DFT results

We ran r2SCAN on orthorhombic SrMg₂CrN₄ (strontium magnesium chromium nitride) (space group Pmn2₁) and found that its conduction-band effective mass along c is 2.1 m_0, its electron effective mass along a is 2.3 m_0 and its electron effective mass along b is 12 m_0.

We ran r²SCAN+rVV10 on tetragonal C₂₄H₂₀BRb (space group I4̄2m) and found that its electron mass m* in the basal (ab) plane is 3.6 m_0 and its conduction-band effective mass along c is 2.4 m_0.

We ran r²SCAN+U on KMnW2O8 (space group C2/m) and found that its electron effective mass along b is 26 m_0 and its electron effective mass along a is 48 m_0.

We ran r2SCAN on tetragonal Cs₂PdF₅ (cesium palladium fluoride) (space group P4/mmm) and found that its conduction-band effective mass along c is 0.26 m_0.